Calculated properties

[r2SCAN+rVV10] slab model of the orthorhombic Pca21 HfO2 (110) surface (free-standing, 8 cation layers), polar axis c, with 3 HCl taken up on each face per 36 Å² cell (remark: not checked against measurements; some molecules are loosely bound and turn easily; sensitive to the arrangement of H): expansion (+) or contraction (−) of the 7–8 cation layer spacing relative to bulk (numbering starts at the face with the higher vacuum level) = 2.6 %
[LAK on r2SCAN geometries] amorphous InGaZnO4, Ga atom (bonded to 4 O; 3.92 Å from the defect) at an O vacancy holding two H (charge 0; as two H on metals; the missing O was bonded to 3 In and 1 Zn; nearest metals In at 2.1 Å, In at 2.3 Å, Zn at 2.3 Å, In at 2.4 Å and Zn at 2.9 Å) (remark: such values missed their lab check; a learned potential made the glass; includes a lasting rearrangement of the glass): ⁷¹Ga NMR quadrupolar coupling parameter C_Q = -7.5 MHz
[r2SCAN ΔSCF on r2SCAN+rVV10 geometries] α-cristobalite SiO2(101) with 4.9 single silanols per nm², O atom (bonded to C and Ti; one of 4 alike) of intact adsorbed Ti(OEt)4, coverage 0.61 per nm² (remark: its lab check passed, but had no case like this): O 1s core-electron binding energy (CEBE) from the adsorbate-free substrate's vacuum level on a scale anchored to one measured line = 536.62 eV, O 1s core-level shift with respect to the substrate line = -1.36 eV, O 1s CLS in the initial-state approximation, relative to the substrate peak = -0.54 eV, core-hole screening contribution to the O 1s BE shift relative to the substrate signal = -0.82 eV
[r2SCAN meta-GGA] H interstitial in 1:1:2 (In:Ga:Zn) amorphous In-Ga-Zn oxide, 162-atom sample no. 2, Fermi level at the conduction band minimum, against ½H2 (remark: a learned potential made the glass; not checked against measurements): defect formation energy at the lowest-energy site, q = +1 = -0.96 eV, minimum formation energy across sites in the -1 charge state, excluding non-hydride configurations at -1 = 0.49 eV
[transition-state theory on ωB97M-V//r2SCAN+rVV10] AlN (10-10) surface, NH2:Al = 1:1 and H:N = 1:1 in the top layer, NH2 on Al and H on N, reaction N-H* + AlMe2(OiPr) → N-AlMe(OiPr)* + CH4 (first ligand exchange), 0.93 nm² cell (remark: r2SCAN+rVV10 missed its lab check on barriers; a higher saddle may lie on the way; other bonds change too): log10 of the rate coefficient in s⁻¹ for crossing the barrier out of the adsorbed state at 100 °C = -5.0, log10 of the rate coefficient in s⁻¹ for crossing the barrier out of the adsorbed state at 200 °C = -1.4, log10 of the rate coefficient in s⁻¹ for crossing the barrier out of the adsorbed state at 300 °C = 1.0, log10 of the rate coefficient in s⁻¹ for crossing the barrier out of the adsorbed state at 400 °C = 2.7
[DD-RSH-CAM] 2H-molybdenum ditelluride, substitutional Si on the Te site (Si_Te) (remark: a lower state may be missing): (0/-1) acceptor level above the valence band = 1.01 eV, (0/-1) acceptor level below the conduction band = 0.13 eV
[detailed balance with unit sticking on optB88-vdW//rev-vdW-DF2] HMe-amd adsorbed on Al-terminated θ-CuAl2(001), HMe-amd: N,N'-dimethylacetamidine (remark: the same calculation in rev-vdW-DF2 missed its lab check on binding energies): log10 of the rate constant for desorption in s⁻¹ at 200 °C = -3.2, log10 of the rate constant for desorption in s⁻¹ at 300 °C = 0.8, log10 of the rate constant for desorption in s⁻¹ at 400 °C = 3.6
[scalar-relativistic r2SCAN] two-atom system of uncharged He and Se in free space, lowest electronic state found: HOMO energy at 0.7 Å = -7.33 eV, HOMO energy at 0.8 Å = -7.13 eV, HOMO energy at 0.9 Å = -6.96 eV, HOMO energy at 1 Å = -6.80 eV, HOMO energy at 1.1 Å = -6.66 eV, HOMO energy at 1.2 Å = -6.55 eV
[r2SCAN-D4//ωB97X-D3(BJ)] OH⁻ formation via Zn atom loss upon electron attachment to gas-phase Zn(OH) (remark: not checked against measurements): thermochemical threshold at 0 K = 0.32 eV
[r2SCAN meta-GGA] a-In–Ga–Zn–O with cation ratio In:Ga:Zn = 2:2:1, O atom (bonded to 1 In, 1 Ga and 1 Zn at 1.84 to 2.08 Å), defect-free, quenched sample 1 (remark: such values missed their lab check; a learned potential made the glass): oxygen-17 quadrupolar coupling C_Q = 4.79 MHz, asymmetry parameter of the nuclear quadrupole interaction = 0.40
[r2SCAN+rVV10 on rev-vdW-DF2 geometries] pristine (110) facet of Mo, ordered monolayer of the carboxylic acid C11H5F17O2 (R-COOH → RCOO* + ½ H2, R = 1H,1H,2H,2H-perfluorodecyl), 3.58 molecules per nm², 1 per cell (remark: not checked against measurements): surface work function prior to functionalisation = 4.76 eV
[ωB97X-D3(BJ)] the reactant complex of the gas-phase ligand exchange MoO2I2 + AlH3 → MoH(O)2I + AlH2I, singlet: ΔS(298 K, 1 bar) relative to separated reactants = -154.5 J/(mol K), Mo–Al distance for the extra bond between the two reactants = 2.84 angstrom, Mo–Al Mayer BO (additional inter-reactant bond) = 0.22, O–Al distance for the extra bond between the two reactants = 1.91 angstrom, O–Al Mayer BO (additional inter-reactant bond) = 0.56, overall charge on the first reactant's atoms by Hirshfeld (stockholder) partitioning = 0.13 e
[ωB97M-V//ωB97X-D3(BJ)] gas-phase dissociation GaMe2(iBu)⁻ → GaMe(iBu)⁻ + CH3 (remark: not checked against measurements; the ion is at best metastable): energy of dissociation at 0 K = 2.03 eV
[DFT (PBEsol)] wurtzite-type AlN with scandium substituted on 25% of the cation sites, (0001) film at +2% biaxial strain, one quasi-random Al36Sc12N48 cell (remark: the same calculation in r2SCAN+rVV10 missed its lab check): square of the thickness-mode electromechanical coupling factor kt = 30.2 %
[r2SCAN meta-GGA] a-In–Ga–Zn–O with cation ratio In:Ga:Zn = 4:1:1, O atom (bonded to 3 In; 2.59 Å from the defect) at an O vacancy holding one H (charge -1; as H on metal; the missing O was bonded to 4 In; nearest metals In at 1.8 Å, In at 2.0 Å, In at 2.6 Å, In at 2.8 Å and In at 3.4 Å) (remark: not checked against measurements; a learned potential made the glass; it may ionize in a larger cell; metals trap two of the electrons, and in HSE06 such forms are almost never as stable as charge +1; without the cell's charged background, about 0.2 eV higher per unit of positive charge; with the core hole its sign may differ): O 1s BE shift (initial state only) vs. mean O BE of the defect-free film = -0.34 eV, change in the atom's initial-state O 1s binding energy on introducing the defect = -0.13 eV
[DFT (PBEsol)] half-Heusler MgCuBi, r2SCAN structure: ballistic conductance per unit area across the (001) plane = 0.270 ×10¹⁵ S/m², ballistic conductance per unit area across the (110) plane = 0.274 ×10¹⁵ S/m², ballistic conductance per unit area across the (111) plane = 0.282 ×10¹⁵ S/m²
[ωB97M-V//ωB97X-D3(BJ)] gas-phase dissociative ionization e⁻ + Ru(CO)2(CNMe) → Ru(CO)(CNMe)⁺ + CO + 2 e⁻, CNMe: methyl isocyanide (remark: not checked against measurements; unsure, as CCSD(T) disagrees): thermochemical threshold at 0 K = 7.87 eV
[DLPNO-CCSD(T)/CBS//B3LYP-D4 plus ωB97M-V/SMD solvation] formation of SiF4 and H3PO4 from HF and SiF3(OP(O)(OH)2) in an aqueous medium, undissociated molecules at 1 mol/L in pure water, no explicit solvent (remark: checked against only a few measurements; the continuum hydrates HF too weakly): reaction free energy at 25 °C = -36.9 kJ/mol
[G0W0@r2SCAN + r2SCAN relaxation energies] HfSiO4 (space group I41/amd), As on Hf's site (remark: may be too deep; the host's gap may be too narrow; not converged with the cell's size; not checked against measurements): (-1/-2) double acceptor level above the valence band = 6.79 eV, (-2/-3) triple acceptor level above the valence band = 6.82 eV
[r2SCAN meta-GGA] B-doped 3C-SiC (F-43m, 4.5×10²⁰ cm⁻³, 0.926% of Si sites substituted), periodic array of neutral dopants, at the undoped r2SCAN lattice (remark: not checked against measurements): direction-averaged linear strain of the lattice at zero stress = -0.093 %, fractional lattice constant change divided by dopant number density = -2.08 Å3, computed lattice-strain component of ΔEg upon doping = -0.002 eV
[RPBE] Ru monomer on Cu(100) with a quarter of the first-layer atoms replaced by Zr (remark: not checked against measurements; a lower site may have been missed; the adatom is metastable, as it's lower once it enters or rearranges the surface; it may sink or react before it hops; probably depends on the cell's size; the added element's arrangement is assumed): adatom migration barrier for hopping in the most favorable direction = 0.527 eV, Ea for exchange with a surface atom = 0.018 eV
[PBE0-D3(BJ)//ωB97X-D3(BJ)] gaseous SiMe(NH2)2, name: diamido(methyl)silicon (remark: not checked against measurements): vertical ionization potential = 6.83 eV, IP_ad = 5.47 eV, E(neutral) − E(anion) with both at the neutral equilibrium geometry = 0.04 eV, adiabatic EA = 0.62 eV, vertical electron detachment energy of the anion = 1.50 eV
[HSE06 + transition-state theory with a kT/h prefactor] Si dangling bond (backed by two O and one Ge) near the interface of SiO2 on Ge(001), 1.1 Å into the amorphous SiO2 from interface 2, total charge +1, reaction: Si-H + H in a bond of the channel → bare Si + H2 (remark: one path at one site in one model; the bonds that change differ from those named; more than one step, with one saddle converged; this method missed its lab check): base-10 logarithm of the zero-point-corrected forward rate in s⁻¹ at 125 °C = -10.0, base-10 logarithm of the zero-point-corrected forward rate in s⁻¹ at 400 °C = -0.4, log10 kr (s⁻¹, ZPE-corrected, T = 125 °C) = -16.2, log10 kr (s⁻¹, ZPE-corrected, T = 400 °C) = -4.1
[DD-PBE0] interstitial O in amorphous Ga-Zn-O with an Ga/Zn atomic ratio of 1/5, at a site where it rests at charge 0 as a peroxide ion, with O bonded to Zn at 1.93 Å, Zn at 1.95 Å, and O bonded to Zn at 1.95 Å, Ga at 1.98 Å (remark: a learned potential made the glass; not checked against measurements, and a related check on crystals missed; one site in one model): (0/-2) transition level below the conduction band = 1.49 eV, (0/-2) transition level above the valence band = 2.09 eV
[LAK on r2SCAN geometries] a-In–Ga–Zn–O with cation ratio In:Ga:Zn = 1:3:2, O vacancy holding one H (charge 0; as H on metal; the missing O was bonded to 1 In and 2 Ga; nearest metals Ga at 1.6 Å, Ga at 1.9 Å, In at 2.5 Å, Zn at 3.3 Å and In at 3.5 Å) (remark: not checked against measurements; a learned potential made the glass; it may ionize in a larger cell; this form is never the stable one in HSE06): rms EPR linewidth ΔB_rms (whole pattern, In, Ga and H hyperfine structure) = 128.4 mT, rms width of the whole ESR spectrum from In, Ga and H hyperfine coupling with the dominant nucleus omitted = 71.6 mT, spin-density participation ratio normalised to a cell of about 170 atoms = 0.036
[r2SCAN on r2SCAN+rVV10 geometries] hydroxylated α-Al2O3(0001) slab carrying 15.3 bridging OH groups per square nanometer of surface, C atom (in C3H8AlO2; bonded to 3 H and C; one of 2 alike) of the adsorbed product of the step O-AlMe(OiPr)* + H2O → O-Al(OH)(OiPr)* + CH4 (earlier: AlMe2(OiPr) monomer binds at O-H and loses Me as CH4), coverage 0.73 per nm² (remark: the product may have lower forms): Bader effective charge of carbon in the ground state = 0.01 e, Bader charge on core-ionised C, counting the hole's positive charge = -1.10 e, adsorbate Bader electron gain in the core-hole state (overstates charge transfer) = 0.07, initial-state C 1s CLS range over like atoms (max − min) = 0.06 eV
[r2SCAN + a Boltzmann size-effect model] MnP-type palladium monosilicide (space group No. 62), (001) top surface, current along [010], single crystal with fully diffuse surfaces (remark: not checked against measurements; its bulk resistivity comes from a calculation that missed its lab check): electrical resistivity at T = 295 K for a square cross-section interconnect line with 5 nm width = 48.1 μΩ·cm, electrical resistivity at T = 295 K for a square cross-section interconnect line with 10 nm width = 32.4 μΩ·cm, electrical resistivity at T = 295 K for a square cross-section interconnect line with 20 nm width = 24.4 μΩ·cm
[harmonic transition-state theory on RPBE//rev-vdW-DF2] CH2CO* dissociation into CH2* and CO* on W(110): decadic logarithm of the forward rate coefficient in s⁻¹ at 200 °C = 6.6, decadic logarithm of the forward rate coefficient in s⁻¹ at 300 °C = 7.8, decadic logarithm of the forward rate coefficient in s⁻¹ at 400 °C = 8.6, common logarithm of the rate constant of the back reaction in s⁻¹ per site, at 300 °C and unit coverages = 4.0, log10 of the reactive sticking probability at 300 °C = 0.0
[HSE06 hybrid DFT] 3C-SiC (space group F-43m), interstitial N, 3C polytype, charge +2, spin 1/2, about C2v symmetry, nucleus: C with 1 N at 1.26 Å and 2 Si at 1.89 Å, 1.26 Å from the atom with the most spin: smallest-magnitude principal value of the ¹³C hyperfine tensor = 13.3 MHz, A(¹³C) principal value (second largest in magnitude) = -45.3 MHz, principal ¹³C hyperfine coupling constant of largest magnitude = -52.6 MHz, part of the ¹³C hyperfine constant a_iso due to core-electron spin polarization = -20.1 MHz
[transition-state theory on ωB97M(2)//PBE0-D3(BJ) with Lindemann falloff] gas-phase reaction cyclo[CH(SiCl3)CHCHCHCH] → cyclo[C(SiCl2)CHCHCHCH] + HCl (remark: the same calculation in ωB97M-V missed its lab check on main-group rates; the saddle lies below the separated products): log10 k (s⁻¹) at 300 °C in 100 Pa N2 = -13.6
[ωB97M(2) with measured sublimation enthalpies] reaction Ru(acac)3(g) + 24 N2O(g) → Ru(s) + 15 CO2(g) + 21/2 H2(g) + 24 N2(g), acac: acetylacetonate (remark: the same calculation in ωB97M-V missed its lab check): reaction enthalpy at 298 K = -70.28 eV
[ωB97M-V//ωB97X-D3(BJ)] gas-phase dissociative electron attachment e⁻ + GaMe2 → GaMe + CH3⁻ (remark: not checked against measurements): thermochemical threshold at 0 K = 1.31 eV